DFT results

Within r2SCAN, interstitial P in Ir [Fm-3m] (most stable site, P next to 6 Ir) is found to have a minimum P-Ir distance of 2.17 Å and a separation of the phosphorus atom from the closest ideal P-neighboring iridium lattice site of 1.93 Å.